{"formula": "Ga₄GeSb₂Te", "sg": "I-42m, #121", "xc": "r2SCAN", "formation energy from the elements [eV per atom]": -0.2}
{"formula": "W-Mo-Ir-Cu compound W₅MoIr₅Cu", "sg": "Pm, #6", "xc": "HSEsol", "average DOS within approximately ±0.4 eV of the Fermi level [states/eV per atom]": 0.458}
{"formula": "SnGeSeTe", "sg": "R3m, #160", "case": "(010) surface plane, film 8.3 angstroms in thickness", "xc": "LDA", "remark": "doubtful: it includes the strain energy of another functional's geometry", "surface energy σ [J/m^2]": 0.4}
{"formula": "K₄Ta₃BiO₁₂ (potassium tantalum bismuth oxide)", "sg": "Im-3m, #229", "case": "niobium on the tantalum site, 1 out of 6", "xc": "r2SCAN+D3(BJ)-ATM", "substitution energy E_sub [eV]": 0.8}
{"formula": "BaSb", "sg": "P-62m", "case": "neutral Sb vacancy (site 2 of 2), 36-atom cell, Ba-rich", "xc": "PBEsol", "remark": "doubtful", "E_f [eV]": -0.6}
{"formula": "HfSn₂S₃Se₃", "case": "neutral tin antisite on the sulfur site (next to 3 Sn) in a sheet, 27-atom supercell, referenced to the pure elements", "xc": "r2SCAN", "E_f [eV]": 1.6}
{"formula": "Sc₁₀Ge₄N₃", "sg": "I4/mmm, #139", "case": "carbon on the nitrogen site (site 1 of 2), 1 out of 6", "xc": "PBEsol", "average DOS within approximately ±0.4 eV of the Fermi level [states/eV per atom]": 0.568}
{"formula": "W3FeS4", "sg": "P-1", "xc": "r2SCAN", "theoretical density [g/cm³]": 8.955, "mean NN distance [Å]": 2.411, "unit-cell parameter a [Å]": 6.496, "lattice constant b [Å]": 6.523, "cell length c [Å]": 6.531, "average distance from W to its 9 nearest neighbors [Å]": 2.575}
{"formula": "ordered Zr₀.₅Ti₀.₅Mn₂", "case": "film with its surfaces parallel to the (10-10) planes, approximately 12 Å thick, with Cr on the outermost Mn sites", "xc": "PBEsol", "average DOS within approximately ±0.2 eV of the Fermi level [states/eV per atom]": 1.276, "spin polarisation in the vicinity of the Fermi level [%]": 5.69, "maximum local spin moment [μ_B]": 0.459}
{"formula": "Y₃GeC", "sg": "Cmcm, #63", "case": "(100) surface plane, film 5.5 angstroms in thickness", "xc": "PBEsol", "theoretical band-gap energy [eV]": 0.0}
{"formula": "praseodymium tetraboride (PrB₄)", "sg": "P4/mbm, #127", "xc": "MACE-MPA-0 (machine-learned potential)", "V/N [Å^3/atom]": 11}
{"formula": "Ni₂VPO₇", "sg": "Cm, #8", "case": "palladium on the nickel site, 1 out of 6", "xc": "DD-r2SCANH", "remark": "doubtful: a missing or small moment may come from starting with too little spin, or none", "theoretical largest spacing between adjacent energy levels near the Fermi level [eV]": 2.599, "theoretical gap between the highest occupied and lowest unoccupied levels [eV]": 2.599, "net μ_spin per cell [μ_B]": 10}
{"formula": "Nb5Ge", "sg": "Cmmm", "case": "(010) surface, 6.8 Å film", "xc": "vdW-DF", "remark": "doubtful: it includes the strain energy of another functional's geometry", "surface energy σ [J/m^2]": 2.5}
{"formula": "HfTaW2Si2", "sg": "Fmm2", "case": "Ti substituting for W, 25% Ti", "xc": "r2SCAN", "unit-cell parameter a [Å]": 5.043, "lattice constant b [Å]": 8.775, "cell length c [Å]": 8.547, "mean dopant–neighbour distance over the 15 closest atoms [Å]": 3.003, "per-atom volume change ΔV/V0 [%]": 0.938}
{"formula": "YCuBC", "sg": "P4/nmm, #129", "case": "manganese on the copper site, 1 out of 8", "xc": "MACE-MPA-0 (machine-learned potential)", "substitution energy E_sub [eV]": -0.4}
{"formula": "Y₈CSe₃S₄", "sg": "R-3m, #166", "case": "neutral sulfur antisite on the selenium site, periodic cell with 32 atoms", "xc": "r2SCAN", "average DOS within approximately ±0.4 eV of the Fermi level [states/eV per atom]": 0.338}
{"formula": "Y4CNSe2", "sg": "P2/m", "case": "B substituting for N, 1 in 4", "xc": "r2SCAN+SOC", "average DOS within approximately ±0.4 eV of the Fermi level [states/eV per atom]": 0.176}
{"formula": "Ni₇As₂Te", "sg": "I4/mmm, #139", "xc": "PET-OMat-S (machine-learned potential)", "B0 [GPa]": 148}
{"formula": "Bi₆Se₄S₂Te₃", "sg": "Cm, #8", "xc": "rev-vdW-DF2", "enthalpy of mixing ΔH_mix from the R-3m end members Bi₂Se₂Te and Bi₂S₂Te [meV/atom]": 0.707}
{"formula": "InGaB₂As₃Sb", "sg": "P1, #1", "xc": "PBEsol", "V/N [Å^3/atom]": 20}
{"formula": "Mn-Ir compound MnIr₄", "sg": "I4/m, #87", "case": "(110) surface plane, film 4.2 angstroms in thickness", "xc": "PBEsol", "remark": "not the ground state", "workfunction [eV]": 5.1}
{"formula": "RbNa₂AsCl₆", "sg": "R-3, #148", "xc": "LDA", "theoretical band-gap energy [eV]": 3.6}
{"formula": "tetragonal Cs₂AgF₄", "case": "(001) surface plane, film 14.4 angstroms in thickness", "xc": "r2SCAN+SOC", "average DOS within approximately ±0.2 eV of the Fermi level [states/eV per atom]": 0.461}
{"formula": "CrHg5O6", "sg": "C2/c", "xc": "HSE06", "remark": "doubtful: it includes the strain energy of another functional's geometry", "formation energy from the elements [eV per atom]": -0.7}